Calculated properties

full-Heusler Co2SnZr
functional: PBE
theoretical density: 8.75 g/cm³
formation energy with respect to competing phases: 1 meV atom⁻¹
cohesive energy: 5.24 eV/atom
density of states at the Fermi energy: 0.22 per eV per atom
observed: density = 8.99 g/cm³ (AlCu2Mn type, X-ray density)

LaMo3B3 (space group Pm-3n)
functional: r2SCAN
V/N: 16 Å^3/atom

As4MoTiV3 (space group Cm, #8)
functional: PBEsol
theoretical density: 7.01 g/cm³
density of states at the Fermi energy: 0.47 per eV per atom

⅔ SH + ⅓ SiH3 on Si(111)
functional: LDA
remark: counted from the hydrogen-terminated face
change in surface stress (Δf): -0.0871 N/m

BaBr3Cs (space group R3c, #161)
functional: a calculation of Eu²⁺'s light (r2SCAN+U ΔSCF and a learned potential's force constants)
FWHM of the Eu²⁺ emission band at room temperature: 210 meV

CCl2Sc2 (space group R-3m, #166)
functional: optB86b-vdW
interlayer slip barrier per unit area: 1.01 meV/Å²

C in Al22Ga9In5N36
functional: HSE06 multiphonon capture (equal parabolas, linear coupling) plus radiative capture
base-10 logarithm of the hole capture coefficient: -10.8 cm³/s

YAgO2 (space group R-3m)
functional: HSE06
V/N: 17 Å^3/atom